Calculated properties

Q: What does r2SCAN+rVV10 give for an unsupported (001) nanosheet comprising 6 cationic layers of orthorhombic Pca21-HfO₂ (polar axis ∥ c, biaxial strain ε = +1.5%, uncapped, P+ and P− faces as in the as-cut film) (remark: not checked against measurements; the film left that phase as it relaxed, and what it became depends on the search)?
A: The cation-plane spacing d(1–2), numbered inwards from the face at the positive end of the polarisation is 2.601 Å, the cation-plane spacing d(2–3), numbered inwards from the face at the positive end of the polarisation is 2.589 Å, the cation-plane spacing d(3–4), numbered inwards from the face at the positive end of the polarisation is 2.581 Å, the cation-plane spacing d(4–5), numbered inwards from the face at the positive end of the polarisation is 2.589 Å and the cation-plane spacing d(5–6), numbered inwards from the face at the positive end of the polarisation is 2.602 Å.